First-principles data

Q: What does r2SCAN with spin–orbit coupling give for ordered In₀.₅Ga₀.₅N (Pmc2₁) (remark: The undoped crystal's own electrons and holes change the coefficient by 10 μV/K or more up to 10¹⁸ per cm³ at 900 K, and the second set's often at heavier doping and lower temperature too. Those values hang on the gap, and on giving electrons and holes the same relaxation time. r2SCAN usually makes a gap too narrow. HSE06 gives these bands a gap of 1.60 eV)?
A: The S (undoped, τ ∝ 1/DOS, 600 K) is -686 μV K⁻¹ and the S (undoped, τ ∝ 1/DOS, 900 K) is -442 μV K⁻¹.